Simulation summary

Calculations on aluminum-site scandium complexed with aluminum-site titanium in aluminum nitride AlN (charge -1, spin 1, about Cs symmetry, nucleus: Al with 4 N at 1.85 to 1.92 Å, 3.27 Å from the atom with the most spin, mean of 2 alike) with HSE06 (remark: the isotropic part lacks core polarization) yield a ²⁷Al isotropic hyperfine coupling constant of 2.79 MHz and a ²⁷Al dipolar hyperfine coupling b (A_∥ = a_iso + 2b) of 0.34 MHz.

With rev-vdW-DF2, we obtain for the band of the antisymmetric C-H stretch of CH2 bonded to C and three Ru (one mode per cell) at the reacting site before the step ZnEt* → Zn* + Et* (earlier: ZnEt2 dissociates at its bond to Et) on clean Ru(0001) (computational cell 1.0 nm² in area) an average length of the stretching bonds of 1.164 angstrom.

With r2SCAN molecular dynamics, we obtain for one impact of a neutral 35 eV Ar atom on reconstructed, unterminated β-Si3N4(0001) slab (incidence 0° from the normal, target 0.1 Å from the outermost atom, N, straight path 0.10 Å from N at the top and 1.47 Å from Si located 0.6 Å below the top, T_slab = 0 K, depth counted down from the host's highest atom, negative above) (remark: one trajectory, not a mean) a distance from the impinging particle to its closest neighbor after 1 fs of simulation time of 3.37 angstrom, a distance from the impinging particle to its closest neighbor after 6 fs of simulation time of 2.72 angstrom, a distance from the impinging particle to its closest neighbor after 11 fs of simulation time of 2.10 angstrom, a distance from the impinging particle to its closest neighbor after 16.1 fs of simulation time of 1.61 angstrom, a distance from the impinging particle to its closest neighbor after 17.2 fs of simulation time of 1.55 angstrom and a distance from the impinging particle to its closest neighbor after 23.2 fs of simulation time of 1.46 angstrom.

Calculations on La on Zr's site next to N on O's site in monoclinic ZrO2 (space group P21/c) (charge +3, spin 1/2, on the O site with 3 Zr at a mean 2.09 Å, about C1 symmetry, nucleus: O with 1 N at 1.36 Å and 3 Zr at 2.30 to 2.36 Å, 1.36 Å from the atom with the most spin) with HSE06 yield a p-orbital spin population in the atom's PAW sphere of 0.092 electrons.

Calculations on the reaction O-SiMe(NMe2)2* + H2O → O-SiMe(NMe2)(OH)* + HNMe2 (co-reactant's ligand exchange; following O-H* + SiMe(NMe2)3 → O-SiMe(NMe2)2* + HNMe2; the grafted Si is bonded to one O of the surface) on α-cristobalite SiO2(101) slab with 4.9 single Si–OH groups per square nanometer of surface (simulation box cross-sectional area: 1.63 nm2) with HSE06-D3(BJ)//r2SCAN+rVV10 (remark: not checked against measurements; includes a rearrangement after desorption; the by-product is still bonded) yield a volatile by-product desorption energy of -0.38 eV.

Calculations on vacancy-mediated beryllium diffusion in tungsten silicide WSi2 (space group I4/mmm) (substituting for Si, as a complex with a vacant Si site) with r2SCAN yield a Bader charge of Be in the lowest-energy configuration of 1.49 e, a Be magnetic moment in the lowest-energy configuration of 0 μ_B, a defect-induced volume change upon relaxation, lowest-energy state of -4.7 Å3, a nearest beryllium-silicon separation in the lowest-energy state of 2.48 angstrom and a nearest beryllium-tungsten separation in the lowest-energy state of 2.61 angstrom.

Calculations on the reaction Mn(HCOO)* + Cl* → Mn vacancy + MnCl(HCOO)(g) at a top Mn atom (originally bonded to 5 Cl) on (10-14) surface of MnCl2 (periodic surface cell, 1.58 nm² in area) with RPBE//r2SCAN+rVV10 (remark: not checked against measurements) yield a desorption energy of the volatile etch product of 0.96 eV.

With r2SCAN, we obtain for an Al vacancy near the interface of pseudomorphic Al0.5Ga0.5N on GaN(0001) (6.0 Å into the Al0.5Ga0.5N from interface 2, the N face, (000-1), of GaN against Al0.5Ga0.5N, at a site bonded to 4 N) (remark: one site in one model; one charge is only metastable; the defect moves or rebonds away from this site; a broken-symmetry spin state; the same calculation in HSE06 missed its lab check) an ε(+2/+1) − E_VBM, GaN of -0.35 eV.